Simulation summary

With r2SCAN meta-GGA, we obtain for Co2Zn2AlSn [Amm2, no. 38] a heat of formation of -0.07 eV per atom.
Calculations on Au3RuF7 [Imm2, no. 44] with HSE06 hybrid DFT yield a computed bandgap energy of 0.00 eV.
With rMGGAC, we obtain for PdPtSe2O6 [P-1] an orientationally averaged effective hole mass (harmonic average) of 2.358 m_0.
With RPA@r²SCAN, we obtain for SrCuBi [P-6m2, no. 187] a heat of formation of -0.63 eV per atom.
Calculations on TiNBr [R-3m] (+0.75% biaxial strain in the (0001) plane) with HSE06+D3(BJ) yield a computed minimum direct energy gap of 2.325 eV.
With PBEsol+DMFT, we obtain for RuCu4Ni4 [I4/mmm, no. 139] a computed bandgap energy of 0.00 eV.
With r2SCAN meta-GGA, we obtain for La4BiS7 [P-4m2, no. 115] (at 1 GPa) an atomic volume of 23.9 Å^3/atom.
With mBJ, we obtain for CsSbN2 [Fd-3m, no. 227] a photon energy at which the absorption coefficient reaches 10 μm⁻¹ of 2.812 eV, a reflectance (589 nm) of 16.27 %, a n(589 nm) of 2.333, an absorption index k at 589 nm of 0.191, a n(193 nm) of 2.122 and an absorption index k at 193 nm of 0.621.
Calculations on CdPb4Se5 [I4/mmm, no. 139] (+2% biaxial strain in the (110) plane) with GFN1-xTB (tight binding) yield an energy difference ΔE with respect to the unstrained lattice of 11.10 meV atom⁻¹ and a mean in-plane stress σ_∥ (positive = tensile) of 3.127 GPa.
Calculations on Ga6P2NSb3 [P3m1] with HSE06 hybrid DFT yield a computed bandgap energy of 0.00 eV.
With vdW-DF2, we obtain for ZrSnS2Te2 [P-3m1, no. 164] a heat of formation of -0.63 eV per atom.
With r2SCAN meta-GGA, we obtain for Sr2Pd3ZnGe4 [P-4m2, no. 115] (+1% uniaxial strain along [001]) a computed bandgap energy of 0.00 eV.
With MACE-MPA-0 (machine-learned potential), we obtain for Cu2HgSiSeTe3 [Cm, no. 8] an incompressibility of 47 GPa.
Calculations on Ta3Mo2CN4 [P3m1, no. 156] with HSE06 hybrid DFT yield a wavenumber of the lowest-lying optical phonon at the Brillouin zone centre (negative if imaginary) of 87.11 1/cm.
Calculations on In3NP2 [P3m1, no. 156] with r2SCAN meta-GGA yield a modulus of rigidity (Hill average) of 34.44 GPa, a VRH-averaged elastic modulus E of 90.27 GPa, an elastic modulus C11 of 128.4 GPa, an elastic modulus C12 of 54.36 GPa, an elastic modulus C13 of 48.16 GPa and an elastic modulus C33 of 159.2 GPa.
Calculations on LiNbO3-type ZnGeO3 [R3c, no. 161] (at 4.5 GPa) with HSE06+BSE yield an index of refraction at 589 nm (excitons included) of 2.029.
Calculations on SrPtSn2 [Cmcm] with PET-MAD-S 1.6 (machine-learned potential) yield a heat of formation of -0.81 eV per atom.
Calculations on 3R-Lu2CCl2 with HSE06+D3(BJ) yield a computed minimum direct energy gap of 1.878 eV.
With BEEF-vdW, we obtain for Bi3Sb2S2 [C2/m, no. 12] a density of states within about 0.2 eV of the Fermi energy of 0.335 states/eV per atom.
Calculations on Au2GaSe3 [Cc, no. 9] with DFT-LDA (remark: doubtful: it includes the strain energy of another functional's geometry) yield a heat of formation of -0.02 eV per atom.
With GAM, we obtain for ZrMoSi [Pnma] (+2% biaxial strain in the (100) plane, other dimensions held) a density of states within about 0.4 eV of the Fermi energy of 0.497 states/eV per atom, an energy difference ΔE with respect to the unstrained lattice of 17.45 meV atom⁻¹ and a mean in-plane stress σ_∥ (positive = tensile) of 9.072 GPa.
Calculations on Sc4HfTaCo6 [I4/mmm, no. 139] with r2SCAN meta-GGA yield a density of states within about 0.4 eV of the Fermi energy of 0.387 states/eV per atom, a spin polarisation in the vicinity of the Fermi level of 53.07 %, a modulus of rigidity (Hill average) of 76.24 GPa, a VRH-averaged elastic modulus E of 190.3 GPa, an elastic modulus C11 of 234.9 GPa and an elastic modulus C12 of 84.61 GPa.
With DFT (PBEsol), we obtain for Bi2TeO6 [Cmce, no. 64] (at 6 GPa) an atomic volume of 12.8 Å^3/atom.
Calculations on PdSi3 [Pmmn, no. 59] with PET-OMat-S (machine-learned potential) yield a wavenumber of the lowest-lying optical phonon at the Brillouin zone centre (negative if imaginary) of -64.47 1/cm.
Calculations on ZrNb [Pmm2, no. 25] with BEEF-vdW yield an atomic volume of 20.5 Å^3/atom.
Calculations on ordered Sr0.5Ca0.5PdSn2Si [C2, no. 5] with r2SCAN meta-GGA yield a heat of formation of -0.35 eV per atom.
Calculations on AlB2-type CrB2 [P6/mmm] (-1% biaxial strain in the (0001) plane) with HSEsol yield a computed bandgap energy of 0.00 eV. As measured, unstrained CrB2 (P6/mmm) has a band gap of 0 eV (a metal, no gap).
Calculations on C12H8N2O4 [P-1] (at 1 GPa) with rVV10 yield a m_e* of 0.92 m_0.
Calculations on Li2I3BrF2 [I4mm] with DFT (PBEsol) (remark: without LO-TO splitting) yield a highest-frequency Γ mode without LO–TO splitting of 269 1/cm.
Calculations on VGeO4 [Cmmm, no. 65] with DFT (PBEsol) yield an atomic volume of 9.6 Å^3/atom.
Calculations on C4H10N2O4 [P212121] (at 2 GPa) with PET-MAD-S 1.6+D3(BJ) (machine-learned potential) (remark: without LO-TO splitting) yield a highest-frequency Γ mode without LO–TO splitting of 3577 1/cm.
With r2SCAN meta-GGA, we obtain for AlAsSSe3 [P1, no. 1] (+1.6% uniaxial strain along [010]) an energy difference ΔE with respect to the unstrained lattice of 0.385 meV atom⁻¹ and a σ (uniaxial, tension positive) of 0.294 GPa.